Calculated properties

With r²SCAN+D3(BJ), we obtain for K<sub>2</sub>CdPbO<sub>4</sub> (space group P2/m) (remark: doubtful: it includes the strain energy of another functional's geometry) a ΔH<sub>f</sub> of -1.44 eV per atom.